HSE06 on r²SCAN geometries run on rutile GeO₂ (P42/mnm) containing 1.5×10²¹ cm⁻³ substitutional Ta on Ge sites (4.17% site fraction), periodic array of neutral dopants, at the undoped r2SCAN lattice, no spin-orbit coupling (remark: not checked against measurements) finished: average energy of the next-to-lowest minority-spin Ta d band within the conduction band, from the valence band edge = 6.91 eV, bottom of the second-lowest minority-channel Ta d state in the conduction band, referenced to the valence band top = 6.82 eV, E_top of the second-lowest minority-spin Ta-d resonance in the conduction band, relative to the valence-band maximum = 6.97 eV, filling of the second-lowest minority-spin Ta d level in the conduction band = 0.0 %, localisation on Ta of the next-to-lowest minority-spin Ta d level in the conduction band = 72 %